Computed values

Sr3AlAs3 (Cmce, #64), for T = 600 K / r2SCAN+rVV10 / median phonon MFP for thermal transport 16 nm / median speed of heat-carrying phonons 2.2 km/s / thermal-conductivity-weighted median phonon lifetime 5.8 ps
Sn3Se2S2 (C2/m, #12) / HSE06 with spin–orbit coupling / intrinsic σ/τ along the most conductive axis at 600 K 0.00097 ×10¹⁸ per Ω m s / intrinsic σ/τ along the most conductive axis at 900 K 0.035 ×10¹⁸ per Ω m s / undoped σ/τ along the second-best conducting axis at 600 K 0.00079 ×10¹⁸ per Ω m s / undoped σ/τ along the second-best conducting axis at 900 K 0.027 ×10¹⁸ per Ω m s / undoped electrical conductivity over relaxation time along the third principal axis at 600 K 0.00039 ×10¹⁸ per Ω m s / undoped electrical conductivity over relaxation time along the third principal axis at 900 K 0.014 ×10¹⁸ per Ω m s
TaSiAs (P4/nmm, #129) / PBEsol with spin–orbit coupling / unscreened plasma energy ħω_pl 2.2 eV / rms Fermi velocity 0.34 ×10⁶ m/s / ω_log 20 meV / λ-weighted rms phonon frequency √⟨ω²⟩ 26 meV / electron-phonon coupling constant λ times mean square phonon energy 150 meV² / phonon energy at which the cumulative electron-phonon coupling λ(ω) reaches half its total 23 meV
CaAgFeF6 (P42nm) / r2SCAN+U and HSE06 (remark: signs depend on the cell's orientation) / piezoelectric polarisation per unit strain, e15 -0.01 C/m2 / piezoelectric polarisation per unit strain, e31 -0.05 C/m2 / piezoelectric polarisation per unit strain, e33 0.11 C/m2
TiPN3 (Amm2, #38), for T = 600 K / r²SCAN / κL 9.4 W m⁻¹ K⁻¹ / κ_lat without phonon-isotope scattering 9.5 W m⁻¹ K⁻¹ / phonon thermal conductivity for a grain size of 100 nm 8.3 W m⁻¹ K⁻¹ / phononic thermal diffusivity 3.4 mm²/s / CV 2.79 MJ/(m³ K) / anharmonic phonon linewidth as a percentage of phonon frequency (weighted by heat capacity) 3.7
ZnPd2PtO6 (Cmmm, #65), for T = 300 K / r²SCAN / lattice thermal conductivity along the a axis within a single 100 nm grain 8.2 W m⁻¹ K⁻¹ / b-axis lattice thermal conductivity of a single 100 nm grain 7.8 W m⁻¹ K⁻¹ / grain-interior phonon thermal conductivity parallel to c at 100 nm grain size 12 W m⁻¹ K⁻¹
ZnAu2(CN)8·8H2O (P-1, #2), mobile holes (h⁺) / r2SCAN with spin–orbit coupling (remark: The holes are so heavy that they may hop rather than move in bands, which the calculation assumes) / Seebeck coefficient at 900 K and a carrier concentration of 1e+18 cm⁻³ 719 uV/K / Seebeck coefficient at 900 K and a carrier concentration of 1e+19 cm⁻³ 521 uV/K / Seebeck coefficient at 900 K and a carrier concentration of 1e+20 cm⁻³ 320 uV/K / Seebeck coefficient at 900 K and a carrier concentration of 1e+21 cm⁻³ 103 uV/K
Sb2Se3 (diantimony triselenide) (P21/m, #11), mobile holes (h⁺) / HSE06 with spin–orbit coupling / Seebeck coefficient at 900 K and a carrier concentration of 1e+18 cm⁻³ 132 uV/K / Seebeck coefficient at 900 K and a carrier concentration of 1e+19 cm⁻³ 279 uV/K / Seebeck coefficient at 900 K and a carrier concentration of 1e+20 cm⁻³ 138 uV/K / Seebeck coefficient at 900 K and a carrier concentration of 1e+21 cm⁻³ 85 uV/K
Cd2GeAs4 (Pnma, #62) / r²SCAN / εs 18.0
Mg6HfO8 (Fm-3m) / r²SCAN / Mg phonon band center 314 cm-1 / Hf phonon band center 175 cm-1 / O phonon band center 437 cm-1
Ca2Sb2O7 (Imma) / r²SCAN / Fröhlich polaron constant α of conduction electrons 2.00 / polaron binding energy E_pol (electron) 119 meV / m*_pol (electron) 0.51 m_e / hole Fröhlich coupling constant 4.97 / binding energy of the hole polaron 315 meV / effective LO phonon energy ħω_LO 58 meV
YPS4 (yttrium thiophosphate) (I41/acd, #142), for T = 300 K / r²SCAN / κph ∥ a 1.6 W m⁻¹ K⁻¹ / κph ∥ b 1.6 W m⁻¹ K⁻¹ / κL along c 1.8 W m⁻¹ K⁻¹